r2SCAN+rVV10 run on trigonal La₂SbS in P3̄m1, No. 164 finished: density of states at the Fermi level with spin-orbit coupling = 0.43 per eV per atom
DFT-r2SCAN run on Nb2Ru5GeB2 in P4/mbm finished: PDOS(E_F) of niobium 4d orbitals per eV per atom of Nb = 0.59, PDOS(E_F) of ruthenium 4d orbitals per eV per atom of Ru = 0.29, PDOS(E_F) of germanium 4s orbitals per eV per atom of Ge = 0.010, PDOS(E_F) of germanium 4p orbitals per eV per atom of Ge = 0.055, PDOS(E_F) of boron 2p orbitals per eV per atom of B = 0.072
r2SCAN+rVV10 run on antiperovskite SnSr₃O finished: Sr-site V_zz = -6.78 ×10²¹ V/m², (V_xx − V_yy)/V_zz at the Sr site = 0.00, magnitude of e²qQ/h at the Sr site = 50.0 MHz, highest-frequency Sr NQR line = 8.33 MHz, Sn-site V_zz = 0.00 ×10²¹ V/m², O-site V_zz = 0.00 ×10²¹ V/m²
r2SCAN+rVV10 run on rhombohedral CdPt₂Rb₂ in R3̄m, No. 166 finished: mean atoms-in-molecules (AIM) charge on Rb = 0.50 e, mean atoms-in-molecules (AIM) charge on Pt = -0.69 e, mean atoms-in-molecules (AIM) charge on Cd = 0.37 e
r2SCAN+rVV10 run on C2H8N10O2 in P21/c finished: distance between the nearest hydrogen and nitrogen atoms = 1.03 Å, distance between the nearest oxygen and nitrogen atoms = 1.29 Å, nearest-neighbour N–N distance = 1.31 Å, distance between the nearest carbon and nitrogen atoms = 1.34 Å
DFT-r2SCAN run on hexagonal TiTl₂Ge₃O₉ in P6₃/m, No. 176 finished: mean atoms-in-molecules (AIM) charge on Tl = 0.83 e, mean atoms-in-molecules (AIM) charge on Ti = 2.44 e, mean atoms-in-molecules (AIM) charge on Ge = 2.48 e, mean atoms-in-molecules (AIM) charge on O = -1.28 e
r2SCAN+U run on InVSbO6 in C2/c finished: calculated energy band gap = 1.10 eV
DFT-r2SCAN run on tetragonal Cd₂Rb₃Cl₂F₅ in I4/mmm, No. 139 finished: per-atom electron population of the occupied Rb(4p) states = 6.0, VBM-referenced center of mass of the occupied Rb 4p partial DOS = -8.03 eV, per-atom electron population of the occupied Cd(4d) states = 10, VBM-referenced center of mass of the occupied Cd 4d partial DOS = -5.54 eV, per-atom electron population of the occupied Cl(3p) states = 5.7, VBM-referenced center of mass of the occupied Cl 3p partial DOS = -0.63 eV